Within DFT-r2SCAN, the (010) surface of AsGaIn₂Sb₂ in Imm2, orthorhombic (20.2 Å slab) (remark: doubtful: it includes the strain energy of another functional's geometry) is found to have a surface energy σ of 0.5 J m⁻².

The (001) surface of Cr in Im3̄m, cubic (7.0 Å slab) was studied in rev-vdW-DF2 (remark: doubtful), where its surface energy σ equals 4.0 J m⁻². In the lab, Cr (bcc, Im-3m) shows a mean surface energy of 2.32 J/m² (value for 0 K).